Simulation summary

amorphous Ga0.19S0.81 by r²SCAN => ε(0) 6.433
amorphous Sb0.37S0.63 by r²SCAN => ε(0) 17.471
amorphous Ge0.05Te0.37Se0.58 by r²SCAN => ε(0) 15.961
amorphous Sb0.15Se0.54S0.31 by r²SCAN => ε(0) 9.865
amorphous Sb0.32Se0.68 by r²SCAN => ε(0) 17.965
amorphous As18P9Se52Te21 by r²SCAN (remark: a learned potential made the glass) => ε(0) 13.018
amorphous Sb17Ge5Se55Te23 by r²SCAN => ε(0) 20.193
amorphous Ge48In13Se27Te12 by r²SCAN (remark: a learned potential made the glass) => ε(0) 24.530
amorphous As0.1Te0.78Se0.12 by r²SCAN => ε(0) 29.674
amorphous Sb–Se (30 at.% Sb and 70 at.% Se) by r²SCAN => ε(0) 18.880
amorphous Bi0.59Nb0.41O1.91 by r²SCAN (remark: a learned potential made the glass) => ε(0) 33.012
amorphous As23Te77 by r²SCAN => ε(0) 25.244
amorphous Sb0.47Te0.24Se0.29 by r²SCAN (remark: a learned potential made the glass) => ε(0) 35.343
amorphous In0.1Se0.19S0.71 by r²SCAN => ε(0) 7.787
amorphous As0.07Te0.28Se0.65 by r²SCAN => ε(0) 12.777
amorphous Sb0.21Se0.69S0.1 by r²SCAN => ε(0) 12.351
amorphous Ge6Se56Te38 by r²SCAN => ε(0) 15.985
amorphous Sb0.27Te0.35Se0.38 by r²SCAN => ε(0) 28.383
amorphous Si-N-H (39 at.% N and 11 at.% H, balance Si, mass density 2.552 g cm⁻³) by r²SCAN (remark: a learned potential made the glass) => ε(0) 12.125
amorphous Bi54La26Hf20 oxide by r²SCAN (remark: a learned potential made the glass) => ε(0) 23.743
amorphous Sb8Se92 by r²SCAN => ε(0) 9.721
amorphous In0.14Sb0.1Te0.76 by r²SCAN => ε(0) 32.325
amorphous Sb0.16Te0.7Se0.14 by r²SCAN => ε(0) 37.516
amorphous Sb0.38S0.62 by r²SCAN => ε(0) 15.739